DFT results

Within r²SCAN, TmGeO (P-3m1) is found to have a heat of formation of -2.42 eV per atom.
Rh7Mg4As6 (Im-3m, #229) was studied in r²SCAN, where its heat of formation equals -0.71 eV per atom.
Ti7Ta (Amm2) was studied in r²SCAN, where its heat of formation equals 0.05 eV per atom.
Within optB86b-vdW, Pb2As (P-3m1) is found to have a heat of formation of 0.04 eV per atom.